DFT results

Cu5Bi2B4O14 [P-1, triclinic] by r2SCAN meta-GGA -> magnetisation 0.039 T
Sc4CuC2Bi [P-6m2, hexagonal] by r2SCAN meta-GGA -> magnetisation 0.069 T, spin polarisation at Fermi level 4 %
PuCuCs2Br6 [C2/m, monoclinic] by r²SCAN+U -> magnetisation 0.16 T
V2YbK2RbO8 [P-3m1, trigonal] by r2SCAN meta-GGA -> magnetisation 0.051 T